- polar orthorhombic (Pca21) HfO2 with Ti on 12.5% of the cation sites, (111) film at -2% biaxial strain, one quasi-random Hf28Ti4O64 cell, single domain, axis 1 the long one and 3 along the polarization as counted from fluorite: r2SCAN+rVV10 clamped-ion piezoelectric constant e33 0.65 C/m², internal-strain part of the piezoelectric constant e33 -2.42 C/m², clamped-ion elastic constant C33 475 GPa
- S impurity in the coherent twin boundary (Σ3 [1-10](111) symmetric tilt) of FCC Rh, Rh-site substitution, solute areal density 3.2 nm⁻²: DFT-r2SCAN shortest S-Rh distance 2.31 Å, Bader charge of the S solute -0.34 e, expansion normal to the boundary, relative to the clean one 0.06 Å
- gas-phase dissociative ionization e⁻ + Mn(EtCp)2 → Mn(EtCp)⁺ + EtCp + 2 e⁻: B2GP-PLYP-D3(BJ)//ωB97X-D3(BJ) (remark: not checked against measurements; a ground state's spin is unsure) thermochemical threshold energy at 0 K 9.46 eV
- free-standing (110) slab of tetragonal (P42/nmc) HfO2 with 6 cation layers, Miller indices referred to a 3.6 × 3.6 × 5.2 Å cell, 2 NH3 adsorbed per 26 Å² surface cell on each side: r2SCAN on r2SCAN+rVV10 geometries (remark: not checked against measurements) energy of the crystal that it was cut from relative to the bulk monoclinic (P21/c) phase 147.5 meV per cation
- Ge(110) with adsorbed H covering the rest of the surface, band of the antisymmetric Ge-H stretch of GeH3 bonded to Ge (2 modes per cell) at the reacting site after the step GeH4(g) → GeH3* + H* (at two bonded surface atoms (bare Ge and bare Ge)), cell covering 1.4 square nanometres: rev-vdW-DF2 (remark: the product may have lower forms) mean length of the stretching bonds 1.541 Å
- adsorbate-free TiN(100) versus a-Si3N4 with coverages of 4.3 NH2 nm⁻² and 4.3 NH nm⁻², initial uptake of bis(cyclopentadienyl)ruthenium after the inhibitor acetic acid (100 Pa; a layer with a one-molecule gap in each cell wherever it stays), p_precursor = 10 Pa: transition-state theory on optB88-vdW//r2SCAN+rVV10 (no better than guessing on published processes) (remark: r2SCAN+rVV10 missed its lab check on sticking probabilities; first steps on ideal surfaces, not a film's selectivity; one patch of a glass that a learned potential made; the slab has a lower form; this approach missed its lab check on selectivity; uptake on TiN(100) is rough) log10 of the uptake rate on TiN(100) over that on Si3N4 (250 °C) 19.4, log10 of the uptake rate on TiN(100) over that on Si3N4 (350 °C) 16.6
- indium gallium zinc oxide in P2/m, Ga-vacancy pair (Ga(Zn)–V(In)), row-type Ga/Zn order, net charge -2, at the In position surrounded by 6 O between 2.15 and 2.21 Å away: DFT-r2SCAN (remark: such values missed their lab check, which had only other elements) initial-state Ga 2p binding-energy shift from the perfect crystal (one atom 1.8 Å from the defect's centre) -0.30 eV, initial-state In 3d binding-energy shift from the perfect crystal (one atom 2.9 Å from the defect's centre) -0.84 eV, initial-state In 3d binding-energy shift from the perfect crystal (mean over 2 atoms 3.6 Å from the defect's centre) -0.84 eV, initial-state In 3d binding-energy shift from the perfect crystal (mean over 2 atoms 4.4 Å from the defect's centre) -0.97 eV
- diamond cubic elemental silicon in Fd-3m, As–vacancy pair (As(Si)–V(Si)), charge 0, spin 1/2, about Cs symmetry, nucleus: Si with 3 Si at 2.34 Å, with the most spin: r2SCAN on HSE06 geometries (remark: the isotropic part lacks core polarization) isotropic ²⁹Si hyperfine coupling a -341 MHz, axial ²⁹Si hyperfine coupling b (A∥ = a + 2b) -56.1 MHz